Ti$_3$SrBa$_2$O$_9$ [Cmmm, #65]
functional: vdW-DF-C09
remark: doubtful: it includes the strain energy of another functional's geometry
formation energy: -3.57 eV/atom

InGaSbAs [P3m1]
functional: DFT (r2SCAN)
remark: doubtful: it includes the strain energy of another functional's geometry
formation energy: -0.25 eV/atom